Simulation summary

Ba<sub>3</sub>AuAs in C2/m was studied in r2SCAN+rVV10, where its D(E<sub>F</sub>) equals 0.60 per eV per atom.